First-principles data

Ta$_{2}$MoGe$_{2}$Si$_{4}$ (No. 21) | PET-OMat-S (machine-learned potential) | lowest optical phonon at the zone centre (negative if imaginary): 114.3 cm⁻¹